Task: estimate the r2SCAN result for Ac2PS (No. 166).
Answer: volumetric mass density 7.17 g/cm3, E_hull (compound itself excluded from the hull) -8 meV/atom, atomization energy per atom 5.44 eV atom⁻¹ and Fermi-level density of states 0.34 per eV per atom